{"compound": "triclinic LiS3Se5", "space_group": "P1", "method": "BEEF-vdW", "remark": "doubtful: this method may have relaxed the cell to another structure than the given one", "near-Fermi-level density of states (DOS, window half-width ≈ 0.4 eV) [states/eV per atom]": 0.222}
{"compound": "Mg2LaZn2", "space_group": "Fmmm", "method": "hybrid DFT (HSE06)", "near-Fermi-level density of states (DOS, window half-width ≈ 0.4 eV) [states/eV per atom]": 0.635}